Relaxed structures from a DFT study of the etch step SF6(g) → F (on 1 Si) + SF5 (near the surface, with no covalent bond to it), with the surface's N-Si and N-Si parted (SF6 breaking its S-F bond) on bare β-Si3N4(10-10)

They can include metastable forms, forms that only their symmetry keeps from distorting, and reference structures, such as a clean host or a free molecule. Many lattices were held, and may come from another functional. Learned potentials proposed many of the starting structures, and made any amorphous part.

A slab (6 F, 12 H, 48 N, 1 S and 36 Si atoms), relaxed in r2SCAN+rVV10 with the first 48 atoms held:
103
Lattice="11.5584 0 0 -1.5723 11.451 0 0 0 25" pbc="T T F"
H 10.957 0.417 6
H 8.768 2.325 6
H 6.58 4.234 6
H 4.391 6.142 6
H 2.203 8.051 6
H 0.014 9.96 6
H 4.838 0.961 7.159
H 2.649 2.869 7.159
H 0.461 4.778 7.159
H 9.831 6.686 7.159
H 7.642 8.595 7.159
H 5.454 10.504 7.159
Si 10.872 0.317 7.477
Si 8.683 2.225 7.477
Si 6.495 4.134 7.477
Si 4.306 6.042 7.477
Si 2.118 7.951 7.477
Si -0.071 9.859 7.477
N 5.232 0.477 7.955
N 9.247 0.663 7.975
N 3.044 2.386 7.955
N 7.058 2.571 7.975
N 0.855 4.294 7.955
N 4.87 4.48 7.975
N 10.225 6.203 7.955
N 2.681 6.388 7.975
N 8.037 8.111 7.955
N 0.493 8.297 7.975
N 5.848 10.02 7.955
N 9.863 10.205 7.975
N 0.355 1.511 8.179
N 9.725 3.42 8.179
N 7.536 5.328 8.179
N 5.348 7.237 8.179
N 3.159 9.145 8.179
N 0.971 11.054 8.179
Si 1.998 1.187 8.629
Si -0.191 3.095 8.629
Si 9.18 5.003 8.629
Si 6.991 6.912 8.629
Si 4.803 8.82 8.629
Si 2.614 10.729 8.629
Si 6.138 1.516 8.997
Si 3.95 3.425 8.997
Si 1.761 5.333 8.997
Si -0.427 7.242 8.997
Si 8.943 9.15 8.997
Si 6.754 11.059 8.997
N 7.265 0.608 9.938
N 5.094 2.541 9.938
N 0.696 6.33 9.939
N 10.055 8.226 9.938
N 7.861 10.13 9.938
N 2.878 4.408 9.953
N 2.117 1.281 10.366
N -0.068 3.195 10.352
N 9.269 5.084 10.378
N 7.069 6.988 10.366
N 4.861 8.864 10.372
N 2.724 10.822 10.351
Si 1.042 2.256 11.299
Si 10.512 4.261 11.335
Si 8.332 6.233 11.316
Si 6.133 8.126 11.307
Si 3.887 9.994 11.324
Si 3.257 0.368 11.36
Si 7.377 0.625 11.687
Si 5.117 2.484 11.683
Si 2.918 4.466 11.676
Si 0.697 6.419 11.696
Si 10.135 8.364 11.704
Si 7.987 10.259 11.695
N 9.037 0.41 12.107
N 6.82 2.266 12.103
N 4.601 4.152 12.123
N 2.429 6.1 12.078
N 0.238 8.029 12.124
N 9.638 9.976 12.105
Si 7.916 3.485 12.193
Si 5.682 5.385 12.217
Si 3.49 7.348 12.19
N 9.517 3.137 12.289
N 7.307 5.046 12.267
N 5.122 6.95 12.279
N 2.907 8.878 12.295
N 0.132 1.254 12.385
N 4.21 1.305 12.362
N 1.922 3.296 12.358
N -0.231 5.239 12.382
N 9.046 7.272 12.378
N 6.928 9.122 12.378
N 0.727 10.754 12.351
N 4.86 10.874 12.366
Si 10.056 1.571 12.8
Si 1.271 9.202 12.801
Si -0.879 11.123 12.812
S 1.186 3.364 14.11
F 9.91 1.556 14.376
F 2.145 4.59 14.38
F 1.29 9.034 14.374
F -0.993 11.015 14.389
F 2.157 2.216 14.544
F 0.712 3.514 15.698

A slab (6 F, 12 H, 48 N, 1 S and 36 Si atoms), relaxed in r2SCAN+rVV10 with the first 48 atoms held:
103
Lattice="11.5584 0 0 -1.5723 11.451 0 0 0 25" pbc="T T F"
H 10.957 0.417 6
H 8.768 2.325 6
H 6.58 4.234 6
H 4.391 6.142 6
H 2.203 8.051 6
H 0.014 9.96 6
H 4.838 0.961 7.159
H 2.649 2.869 7.159
H 0.461 4.778 7.159
H 9.831 6.686 7.159
H 7.642 8.595 7.159
H 5.454 10.504 7.159
Si 10.872 0.317 7.477
Si 8.683 2.225 7.477
Si 6.495 4.134 7.477
Si 4.306 6.042 7.477
Si 2.118 7.951 7.477
Si -0.071 9.859 7.477
N 5.232 0.477 7.955
N 9.247 0.663 7.975
N 3.044 2.386 7.955
N 7.058 2.571 7.975
N 0.855 4.294 7.955
N 4.87 4.48 7.975
N 10.225 6.203 7.955
N 2.681 6.388 7.975
N 8.037 8.111 7.955
N 0.493 8.297 7.975
N 5.848 10.02 7.955
N 9.863 10.205 7.975
N 0.355 1.511 8.179
N 9.725 3.42 8.179
N 7.536 5.328 8.179
N 5.348 7.237 8.179
N 3.159 9.145 8.179
N 0.971 11.054 8.179
Si 1.998 1.187 8.629
Si -0.191 3.095 8.629
Si 9.18 5.003 8.629
Si 6.991 6.912 8.629
Si 4.803 8.82 8.629
Si 2.614 10.729 8.629
Si 6.138 1.516 8.997
Si 3.95 3.425 8.997
Si 1.761 5.333 8.997
Si -0.427 7.242 8.997
Si 8.943 9.15 8.997
Si 6.754 11.059 8.997
N 7.281 0.615 9.915
N 5.079 2.531 9.916
N 2.894 4.431 9.932
N 0.681 6.321 9.929
N 10.064 8.227 9.926
N 7.88 10.153 9.931
N 2.748 10.855 10.345
N 2.089 1.236 10.387
N -0.058 3.19 10.364
N 7.092 7.031 10.363
N 4.868 8.894 10.386
N 9.124 4.917 10.466
Si 1.194 2.417 11.338
Si 6.158 8.17 11.337
Si 3.927 10.062 11.347
Si 3.371 0.463 11.35
Si 10.607 4.308 11.384
Si 8.318 6.301 11.382
Si 7.33 0.71 11.656
Si 5.179 2.583 11.657
Si 2.942 4.479 11.688
Si 0.757 6.441 11.695
Si 10.18 8.308 11.691
Si 7.939 10.203 11.686
Si 8.031 3.669 11.83
N 6.925 2.415 11.92
N 2.48 6.151 12.048
N 9.659 9.975 12.028
N 9.028 0.414 12.074
N 4.658 4.224 12.076
N 0.306 8.08 12.08
Si 3.536 7.4 12.159
Si -0.793 11.174 12.17
N 0.167 1.273 12.316
Si 10.105 1.621 12.274
N 9.572 3.179 12.327
N 7.338 5.129 12.33
Si 5.721 5.444 12.272
N 5.155 7.002 12.311
N 2.956 8.932 12.325
N 0.806 10.806 12.34
N 4.263 1.42 12.367
N 2.044 3.319 12.393
N -0.166 5.29 12.389
N 9.179 7.223 12.383
N 6.93 9.138 12.396
N 4.752 11.074 12.367
Si 1.321 9.225 12.799
F 1.285 9.127 14.38
F 10.002 9.092 14.8
F -0.687 6.97 14.98
F 8.699 7.364 15.516
S 10.058 7.941 15.965
F 9.335 8.973 16.988
F 10.192 6.859 17.156

A slab (6 F, 12 H, 48 N, 1 S and 36 Si atoms), relaxed in r2SCAN+rVV10 with the first 48 atoms held:
103
Lattice="11.5584 0 0 -1.5723 11.451 0 0 0 25" pbc="T T F"
H 10.957 0.417 6
H 8.768 2.325 6
H 6.58 4.234 6
H 4.391 6.142 6
H 2.203 8.051 6
H 0.014 9.96 6
H 4.838 0.961 7.159
H 2.649 2.869 7.159
H 0.461 4.778 7.159
H 9.831 6.686 7.159
H 7.642 8.595 7.159
H 5.454 10.504 7.159
Si 10.872 0.317 7.477
Si 8.683 2.225 7.477
Si 6.495 4.134 7.477
Si 4.306 6.042 7.477
Si 2.118 7.951 7.477
Si -0.071 9.859 7.477
N 5.232 0.477 7.955
N 9.247 0.663 7.975
N 3.044 2.386 7.955
N 7.058 2.571 7.975
N 0.855 4.294 7.955
N 4.87 4.48 7.975
N 10.225 6.203 7.955
N 2.681 6.388 7.975
N 8.037 8.111 7.955
N 0.493 8.297 7.975
N 5.848 10.02 7.955
N 9.863 10.205 7.975
N 0.355 1.511 8.179
N 9.725 3.42 8.179
N 7.536 5.328 8.179
N 5.348 7.237 8.179
N 3.159 9.145 8.179
N 0.971 11.054 8.179
Si 1.998 1.187 8.629
Si -0.191 3.095 8.629
Si 9.18 5.003 8.629
Si 6.991 6.912 8.629
Si 4.803 8.82 8.629
Si 2.614 10.729 8.629
Si 6.138 1.516 8.997
Si 3.95 3.425 8.997
Si 1.761 5.333 8.997
Si -0.427 7.242 8.997
Si 8.943 9.15 8.997
Si 6.754 11.059 8.997
N 7.275 0.606 9.901
N 5.067 2.519 9.903
N 2.898 4.423 9.901
N 0.69 6.335 9.903
N 10.077 8.236 9.9
N 7.868 10.15 9.902
N -0.035 3.247 10.359
N 7.144 7.062 10.361
N 2.769 10.88 10.36
N 1.974 1.137 10.47
N 9.154 4.952 10.473
N 4.777 8.769 10.472
Si 3.471 0.563 11.399
Si 1.202 2.541 11.399
Si 10.653 4.38 11.401
Si 8.383 6.358 11.401
Si 6.275 8.198 11.4
Si 4.005 10.175 11.401
Si 7.389 0.759 11.647
Si 5.221 2.648 11.649
Si 3.011 4.576 11.647
Si 0.842 6.466 11.649
Si 10.193 8.395 11.644
Si 8.025 10.283 11.646
Si 8.088 3.734 11.825
Si 3.709 7.551 11.826
N 9.785 10.113 11.843
Si -0.667 11.368 11.823
N 6.98 2.477 11.86
N 2.602 6.294 11.862
N 9.106 0.496 12.003
N 4.729 4.312 12.003
N 0.35 8.129 12.005
Si 10.165 1.696 12.306
Si 5.788 5.515 12.3
Si 1.409 9.332 12.305
N 0.223 1.372 12.357
N 4.276 1.554 12.378
N 9.623 3.254 12.358
N 2.074 3.476 12.376
N 7.404 5.189 12.36
N -0.105 5.375 12.38
N 5.245 7.072 12.358
N 9.254 7.296 12.377
N 3.026 9.006 12.36
N 7.081 9.19 12.379
N 0.868 10.889 12.356
N 4.882 11.108 12.376
F -0.899 9.401 14.771
F 9.006 10.908 14.752
F 8.577 8.782 15.241
S 9.549 9.855 15.811
F -1.018 10.951 16.358
F 8.459 10.329 16.835
F 10.109 8.826 16.855

A slab (6 F, 12 H, 48 N, 1 S and 36 Si atoms), relaxed in r2SCAN+rVV10 with the first 48 atoms held:
103
Lattice="11.5584 0 0 -1.5723 11.451 0 0 0 25" pbc="T T F"
H 10.957 0.417 6
H 8.768 2.325 6
H 6.58 4.234 6
H 4.391 6.142 6
H 2.203 8.051 6
H 0.014 9.96 6
H 4.838 0.961 7.159
H 2.649 2.869 7.159
H 0.461 4.778 7.159
H 9.831 6.686 7.159
H 7.642 8.595 7.159
H 5.454 10.504 7.159
Si 10.872 0.317 7.477
Si 8.683 2.225 7.477
Si 6.495 4.134 7.477
Si 4.306 6.042 7.477
Si 2.118 7.951 7.477
Si -0.071 9.859 7.477
N 5.232 0.477 7.955
N 9.247 0.663 7.975
N 3.044 2.386 7.955
N 7.058 2.571 7.975
N 0.855 4.294 7.955
N 4.87 4.48 7.975
N 10.225 6.203 7.955
N 2.681 6.388 7.975
N 8.037 8.111 7.955
N 0.493 8.297 7.975
N 5.848 10.02 7.955
N 9.863 10.205 7.975
N 0.355 1.511 8.179
N 9.725 3.42 8.179
N 7.536 5.328 8.179
N 5.348 7.237 8.179
N 3.159 9.145 8.179
N 0.971 11.054 8.179
Si 1.998 1.187 8.629
Si -0.191 3.095 8.629
Si 9.18 5.003 8.629
Si 6.991 6.912 8.629
Si 4.803 8.82 8.629
Si 2.614 10.729 8.629
Si 6.138 1.516 8.997
Si 3.95 3.425 8.997
Si 1.761 5.333 8.997
Si -0.427 7.242 8.997
Si 8.943 9.15 8.997
Si 6.754 11.059 8.997
N 7.277 0.608 9.9
N 5.067 2.518 9.904
N 2.898 4.422 9.902
N 0.69 6.336 9.904
N 10.08 8.24 9.902
N 7.871 10.152 9.905
N -0.037 3.244 10.36
N 7.144 7.061 10.359
N 2.769 10.883 10.357
N 1.971 1.132 10.471
N 9.152 4.95 10.472
N 4.779 8.769 10.467
Si 3.47 0.559 11.399
Si 1.199 2.536 11.399
Si 10.649 4.376 11.399
Si 8.379 6.355 11.4
Si 6.272 8.195 11.398
Si 4.004 10.171 11.392
Si 7.387 0.757 11.645
Si 3.008 4.571 11.648
Si 10.189 8.39 11.649
Si 5.217 2.644 11.651
Si 0.839 6.461 11.651
Si 8.021 10.278 11.652
Si 8.084 3.731 11.825
Si 3.705 7.545 11.824
Si -0.669 11.364 11.826
N 6.977 2.474 11.863
N 2.598 6.288 11.864
N 9.781 10.108 11.864
N 9.101 0.49 12.011
N 4.725 4.308 12.007
N 0.346 8.124 12.012
Si 10.161 1.693 12.304
Si 5.783 5.511 12.304
N 3.021 9.001 12.342
Si 1.405 9.326 12.313
N 0.219 1.368 12.357
N 4.274 1.549 12.382
N 9.619 3.25 12.356
N 2.072 3.47 12.377
N 7.4 5.185 12.358
N -0.106 5.367 12.379
N 5.241 7.068 12.355
N 9.252 7.289 12.376
N 7.074 9.186 12.381
N 0.866 10.884 12.356
N 4.879 11.104 12.368
F 4.759 9.231 14.82
F 3.142 10.774 14.844
F 2.725 8.71 15.569
S 3.805 9.829 15.908
F 4.865 10.936 16.246
F 4.441 8.873 16.987
F 2.839 10.407 17.012
